First-principles data

We ran MACE-MPA-0 (machine-learned potential) on Ag<sub>3</sub>In<sub>4</sub> in I4/mmm, tetragonal and found that its C44 is 6.46 GPa, its ν<sub>VRH</sub> is 0.434, its polycrystalline longitudinal sound velocity is 2.461 km s⁻¹, its polycrystalline shear wave velocity is 0.842 km s⁻¹ and its Θ<sub>D</sub> (elastic) is 100.5 K.
We ran HSE06@PBE on a 2D slab of molybdenum(IV) sulfide (+1.6% biaxial strain in its plane) and found that its electron affinity (EA) is 4.0 eV.
We ran DFT (PBEsol) on LaIrPb<sub>3</sub> in I4mm, tetragonal and found that its lowest q = 0 optical phonon frequency ν<sub>opt</sub> (minus sign if imaginary) is 39.76 cm-1.
We ran DFT (PBE) on Ba<sub>2</sub>PbSn<sub>3</sub>O<sub>9</sub> in P4/mmm, tetragonal and found that its density is 7.579 g cm⁻³ and its lattice constant a is 4.156 angstrom.
We ran MACE-MPA-0+D3(BJ) (machine-learned potential) on KYTi2O6 in Amm2 (remark: without LO-TO splitting) and found that its maximum zone-center phonon frequency (no LO-TO splitting) is 801 cm-1.
We ran DFT (PBEsol) on Pd2Au3In2Ge3 in P2/m and found that its density of states within about 0.2 eV of the Fermi energy is 0.390 states/eV per atom.
When Cs<sub>3</sub>RbF<sub>4</sub> in Cmmm, orthorhombic (-0.75% uniaxial strain along [100]) is calculated with DFT-LDA, the theoretical bandgap energy is 4.9 eV.
When Pb<sub>2</sub>CO<sub>2</sub> in I-4m2, tetragonal is calculated with MACE-MPA-0+D3(BJ) (machine-learned potential), the lowest q = 0 optical phonon frequency ν<sub>opt</sub> (minus sign if imaginary) is 28.94 cm-1.
We ran DFT (PBE) on Ga3Ge in P63/mmc and found that its heat of formation is 0.1 eV atom⁻¹.
We ran r2SCAN meta-GGA on TaW in Cmmm, orthorhombic (-3% uniaxial strain along [010]) and found that its theoretical bandgap energy is 0.0 eV.
When alpha-LiBi (at 1 GPa) is calculated with DFT (PBE), the volume per atom is 24 Å³ per atom.
We ran PW91 on a 2D slab of SnPbF<sub>8</sub> and found that its ionisation energy is 10.4 eV.